Calculated properties

Within DFT-r2SCAN, Fe6Ga2C [P4/mmm, no. 123] is found to have a formation energy of -0.01 eV per atom.
Within r²SCAN+rVV10, Bi2InS4 [R-3m, no. 166] is found to have a formation energy of -0.43 eV per atom.
Nb2CP MAX phase (spin-restricted) was studied in DFT-r2SCAN, where its formation energy equals -0.89 eV per atom.
Ni2CoO4 spinel [Fd-3m, no. 227] was studied in DFT-r2SCAN, where its formation energy equals -1.23 eV per atom.
Cu7Ti10S20 [Cm, no. 8] was studied in r²SCAN+rVV10, where its formation energy equals -1.25 eV per atom.
LaNb2Ge2 [I4/mmm, no. 139] was studied in DFT-r2SCAN, where its formation energy equals -0.68 eV per atom.
zinc-blende BePo [F-43m] was studied in DFT-HSE06, where its formation energy equals -0.18 eV per atom.
Within r²SCAN+rVV10, AgCuHgSiS4 [Pc, no. 7] (spin-restricted) is found to have a formation energy of -0.45 eV per atom.